Simulation summary

DFT-r2SCAN gives MnP-type PtSi (011) (Si-terminated, with Pt beneath) a surface energy of 1.23 J/m2.
DFT-HSE06 gives N_C–As_C in diamond (C) a binding energy (positive if they attract) (Fermi level at the valence band's top) of -0.63 eV, a binding energy (positive if they attract) (Fermi level at mid-gap) of -0.29 eV, a binding energy (positive if they attract) (Fermi level at the conduction band's bottom) of 1.94 eV and a binding energy (positive if they attract) (between neutral defects) of 2.65 eV.
DFT-HSE06 gives the (001) surface of CdZnGe2As4 in I-4 (ending in half a plane of As over ZnGe, from the bulk band edges) an electron affinity of 4.62 eV.
DFT-HSE06 gives the (20-1) surface of Cu2Ga2SeS3 in C2 (ending in Cu over S, from the bulk band edges) an electron affinity of 3.85 eV.